Cu<sub>2</sub>AgMg, (100) slab, film thickness ca. 10 Å, Miller indices {110} referred to the underlying tetragonal lattice | SOGGA | work function 3.9 eV
AgNCO (P21/m) | HSE06 hybrid DFT | calculated widest gap near the Fermi level 4.445 eV | calculated gap between filled and empty levels 4.445 eV